Calculations on the reaction O-H* + Hf(NMe2)4 → O-Hf(NMe2)3* + HNMe2 (Hf(NMe2)4 = tetrakis(dimethylamido)hafnium) at a full inhibitor layer of (dimethylamino)trimethylsilane (bound by SiMe3(NMe2) + H* → SiC3H9* + C2H7N; 2.7 per nm²) on amorphous WO3 with 4.1 OH/nm² (model of the native oxide on W) (supercell area 1.46 nm², p_gas = 10 Pa) with transition-state theory on r²SCAN+rVV10 (remark: not checked against measurements; a surface atom is drawn up, over an unknown barrier; from a constrained structure, not a true saddle; one patch of a glass that a learned potential made; the true top may be higher; with estimated vibrations) yield a log10 of net reaction events per site per second at 150 °C, disregarding competing reactions of -38.0, a log10 of net reaction events per site per second at 250 °C, disregarding competing reactions of -31.8 and a log10 of net reaction events per site per second at 350 °C, disregarding competing reactions of -27.5.
Calculations on the reaction IrCp(CO)2(g) + 29/2 H2O2(g) → Ir(s) + 7 CO2(g) + 17 H2O(g) with rev-vdW-DF2 (remark: this method missed its lab check, putting depositions too far uphill) yield a ΔE_el for the reaction of -46.34 eV, a thermodynamic driving force as ΔG of reaction at 200 °C, each gas at 1 bar of -51.82 eV, a thermodynamic driving force as ΔG of reaction at 300 °C, each gas at 1 bar of -52.91 eV and a thermodynamic driving force as ΔG of reaction at 400 °C, each gas at 1 bar of -53.97 eV.
Calculations on tetrakis(dimethylamido)hafnium adsorbed on a full inhibitor layer of butylphosphonic acid (bound by BuPO3H2 → PC4H10O3* + ½ H2; 5.7 per nm²), less one molecule per cell, on clean Ru(0001) (1.57 nm² of surface per supercell) with optB88-vdW//r²SCAN+rVV10 (remark: not checked against measurements; the reference layer relaxed to a lower form) yield an E_ads of the molecule (negative = bound) of -0.85 eV.
Calculations on Si-doped m-Hf0.5Zr0.5O2 (P21/c), 6.25 cat% Si (epitaxially strained to the (111) plane of the polar phase at -3% biaxial strain, in its own lowest-energy orientation, single Hf15Zr15Si2O64 SQS) with HSE06 on r²SCAN+rVV10 geometries (remark: not checked against measurements; the monoclinic phase is strongly distorted) yield a calculated band gap E_g (counting any defect levels) of 5.72 eV.
With LAK on r²SCAN geometries, we obtain for an O atom (neighbours Ga at 1.84 Å (which has 5 O), Ga at 1.84 Å (3 O), Zn at 2.00 Å (4 O); 2.93 Å from the defect) at an O vacancy (charge +1; the missing O was bonded to 2 Ga and 1 Zn; nearest metals Ga at 1.4 Å, Ga at 1.8 Å, Zn at 2.6 Å, Ga at 3.5 Å and Zn at 3.6 Å) in amorphous Ga-Zn oxide (Ga:Zn = 2:1) (remark: not checked against measurements; a learned potential made the glass; this form is never the stable one in HSE06) a contact hyperfine parameter for O-17 of -59.4 MHz, a ¹⁷O hyperfine principal value (smallest in magnitude) of -49.2 MHz, a ¹⁷O hyperfine principal value (intermediate in magnitude) of -49.8 MHz and a ¹⁷O hyperfine principal value (largest in magnitude) of -79.2 MHz.
Calculations on the reactant complex of the gas-phase insertion SiH2I2 + SiH2 → SiH3SiHI2 (singlet) with ωB97X-D3(BJ) yield a molar entropy at 298 K and 1 bar referenced to the isolated reactants of -142.1 J/(mol K), an internuclear distance R(I–Si) of the additional bond between the two reactant fragments of 2.71 Å, a Mayer bond index of the additional I–Si bond joining the two reactants of 0.59 and a total Hirshfeld charge of the reactant 1 fragment of 0.17 e.
With HISS, we obtain for O vacancy near the amorphous SiO2/amorphous InGaZnO4 interface (6.4 Å into the a-InGaZnO4 from interface 1) (remark: one site in one model; one charge is only metastable; the glass itself may hold the carrier; a nearby site is lower; a lower state of another sort isn't counted; a lower structure may be missing; the same calculation in HSE06 missed its lab check) an E(+2/+1) − E_V, with E_V of amorphous InGaZnO4 of 3.77 eV.
Calculations on a free pair of neutral aluminum and selenium atoms (lowest electronic state obtained, classical binary collision, repulsive part of the potential only, energy in the centre-of-mass frame) with scalar-relativistic PBE0 (remark: not checked against measurements; the basis may hold a barely bound electron too tightly) yield an elastic momentum-transfer cross section Q_m at 1000 eV of 0.951 Å² and an elastic momentum-transfer cross section Q_m at 3000 eV of 0.436 Å².
With PBEsol + transition-state theory with r²SCAN vibrations, we obtain for ZrAl3 [Pm-3m] (at stoichiometry) (remark: the same calculation in r2SCAN missed its lab check on diffusion in compounds; a lower path may exist) a diffusion activation energy Q of Zr for net transport, not tracer diffusion, at 300 °C of 2.55 eV, a log₁₀(D / cm² s⁻¹) for net Zr transport at 100 °C (non-tracer) of -36.6, a log₁₀(D / cm² s⁻¹) for net Zr transport at 300 °C (non-tracer) of -24.4 and a log₁₀(D / cm² s⁻¹) for net Zr transport at 400 °C (non-tracer) of -21.1.
Calculations on the etch step (*O)Si(OH)3 + H2O(g) → *OH + Si(OH)4(g) (H2O breaking the last Si-O back bond; once the site has reacted with 2 H2O) on amorphous SiO2 with 4.1 OH per nm² (at the Si that starts bonded to O at 1.61, O at 1.61, O at 1.63 and O at 1.65 Å, whose 1.63 Å bond breaks, 1.45 nm² cell) with r²SCAN+rVV10 (remark: one patch of a glass that a learned potential made; one site of one small amorphous model; the surface is metastable, as it has a lower form) yield a Δμ_⊥ per cell (outward positive, post-step minus pre-step surface, any gas product gone) of -0.21 e Å.
Calculations on Au on In's site in zinc-blende InAs [F-43m] with hybrid DFT (HSE06) (remark: spin-orbit coupling matters here, and is left out; may be too deep; less sure for a partly filled d or f shell; a charge may not be stable; this method missed its lab check) yield a (0/−1) acceptor level above the valence band of 0.38 eV and a (0/−1) acceptor level below the conduction band of 0.05 eV.
Calculations on gaseous BH3(NMe3) (name: trihydrido(trimethylamine)boron) with ωB97M-V without VV10//ωB97X-D3(BJ) (remark: not checked against measurements) yield a mean static electronic polarizability volume α′ of 9.87 Å^3.